Calculated properties

Compound, Space group, System, Method, Integrated spin magnetization in the atom's Voronoi volume [electrons]
hexagonal La2O3, P-3m1, "Y on La's site next to a vacancy of O, charge +1, spin 1/2, on the O site with 6 La at a mean 2.73 Å, about Cs symmetry, nucleus: La with 6 O at 2.30 to 2.70 Å, 4.11 Å from the atom with the most spin", DD-PBE0 on HSE06 geometries, 0.117